Simulation summary

According to SOGGA, Co at the Cu position (CoCu) in LaCu2Sb2Se2O4 (space group I4/mmm) (on 1 of 8 sublattice sites) has a mean density of states in a window of roughly ±0.4 eV centred on EF of 0.276 states/eV per atom, a spin polarization near EF of -13.10 %, a total magnetization of the cell of 2.958 μB and a highest spin moment of any atom of 1.917 μB.
At the PBEsol+D3(BJ) level, BaSrCaLaTe4 (space group P2/m) (remark: doubtful: it includes the strain energy of another functional's geometry) shows a mixing energy relative to Ba2CaLaTe4 and Sr2CaLaTe4 in the P2/m structure of 4.488 meV/atom.
At the DFT (PBEsol) level, the (010) surface of anticotunnite Li2O (4.6 Å thick layer) shows a surface energy per unit area of 0.85 J/m2.
At the r2SCAN+D3(BJ) level, a neutral Se self-interstitial (Se_i) in HfTaSe (space group P4/nmm) (supercell of 24 atoms) shows a mean density of states in a window of roughly ±0.4 eV centred on EF of 0.304 states/eV per atom.
According to r2SCAN+D4, the neutral N vacancy (VN) (next to 1 Ga, 1 Si and 2 Zn) in Zn3Ga2Si3N8 (space group Cmm2) (supercell of 32 atoms) has a calculated highest occupied to lowest unoccupied eigenvalue gap of 0.000 eV.
According to HLE17, CaNi2P2O8 (space group R-3) has a calculated maximum gap around the Fermi energy of 2.626 eV and a calculated highest occupied to lowest unoccupied eigenvalue gap of 2.626 eV.
According to DFT-LDA, the (010) surface of In6Ga2Bi (space group C2/m) (4.7 Å film) (remark: doubtful: it includes the strain energy of another functional's geometry) has a surface energy per unit area of 0.50 J/m2.
According to mBEEF, AlGa4P2As3 (space group Cm) has an effective mass of electrons of 0.11 m_0.
At the GW (G0W0@r2SCAN) level, Rh at the Ge position (RhGe) in HfGeO4 (space group C2/c) (on 1 of 4 sublattice sites) (remark: doubtful) shows a calculated maximum gap around the Fermi energy of 1.724 eV.
According to HSE06 hybrid DFT, a (11-20) surface slab of In2Ga2P3As (ca. 10 Å thick, in the ordered crystal's own setting, outermost As sites occupied by Sb) has a calculated minimum direct band gap of 1.916 eV.
At the optB88-vdW level, SnPt3Se8 (space group P-3m1) shows a mean density of states in a window of roughly ±0.4 eV centred on EF of 0.192 states/eV per atom.
At the PBEsol+SOC level, a sheet of VTeI (space group P21/m) (2 layers) shows a highest spin moment of any atom of 1.984 μB and a largest absolute orbital contribution to an atom's magnetic moment of 0.009 μB.